compound & symmetry & system & method & remark & result & experimental value \\
\hline
RbNiCl3 & P63/mmc & - & r2SCAN & - & largest single-site spin moment (m_max) 1.597 μ_B & ordered moment 1.3 μB (for Ni, extrapolated to 0 K, neutron diffraction) \\
rhombohedral Cr₃Fe₂NaO₈ & R3̄m, #166 & - & PBE+U & - & largest single-site spin moment (m_max) 4.190 μ_B & - \\
rhombohedral CCoO₃ & R3̄c, #167 & spins alternating (10-10) planes & PBE & - & largest single-site spin moment (m_max) 2.591 μ_B; ΔE vs. the FM-initialized calculation -13.49 meV per Co atom & - \\
tetragonal CdCu₂O₆Pb₃ & P4mm, #99 & - & r2SCAN & doubtful & largest single-site spin moment (m_max) 0.241 μ_B & - \\
Mn3SSe2 & C2/m & +4.5% biaxial strain in the (010) plane, other dimensions held & PBE & - & largest single-site spin moment (m_max) 4.194 μ_B & - \\
monoclinic Mn₂OS & P2₁/m, #11 & -1.6% biaxial strain in the (100) plane & PBEsol & - & largest single-site spin moment (m_max) 3.918 μ_B; energy relative to the unstrained structure 4.144 meV atom⁻¹; average of the two in-plane principal stresses (tension taken as positive) -3.002 GPa & - \\
tetragonal CoPtRuTa & P4mm, #99 & - & PBE & doubtful & largest single-site spin moment (m_max) 0.153 μ_B; out-of-plane (c-axis) ρλ product 11.74 10⁻¹⁶ Ω m² & - \\
tetragonal MgMnSe₂ & P4̄m2, #115 & - & r2SCANh & - & largest single-site spin moment (m_max) 4.422 μ_B & - \\
rhombohedral CdMnTe₂ & R3m, #160 & spins alternating (10-11) planes & mBJ & - & largest single-site spin moment (m_max) 4.267 μ_B & - \\
tetragonal Al₂GaMn₂ & P4/m, #83 & - & PBE & - & largest single-site spin moment (m_max) 2.460 μ_B & - \\
LiBiCr4O8 & Imm2 & - & PW91 & - & largest single-site spin moment (m_max) 2.700 μ_B & - \\
NaNdS2 & R-3m & -0.5% biaxial strain in the (0001) plane & PBE & - & largest single-site spin moment (m_max) 3.015 μ_B; energy relative to the unstrained structure 0.379 meV atom⁻¹; average of the two in-plane principal stresses (tension taken as positive) -0.498 GPa & - \\
hexagonal Al₃Gd₁₀Ru & P6₃/mmc, #194 & - & PBE+U & - & largest single-site spin moment (m_max) 7.090 μ_B & - \\
hexagonal Fe₅LaSn & P6₃/mmc, #194 & - & PBE & - & largest single-site spin moment (m_max) 2.500 μ_B & - \\
monoclinic GaLiO₄V & C2/c, #15 & - & r2SCAN & - & largest single-site spin moment (m_max) 0.980 μ_B & - \\
monoclinic NiP₂S₆V & C2, #5 & - & rVV10 & - & largest single-site spin moment (m_max) 2.094 μ_B & - \\